Simulation summary

When the gas-phase dissociative electron attachment e⁻ + W(tBu)F5 → W(tBu)F4⁻ + F is calculated with B2GP-PLYP-D3(BJ)//ωB97X-D3(BJ) (remark: not checked against measurements), the thermochemical threshold energy at 0 K is 2.36 eV.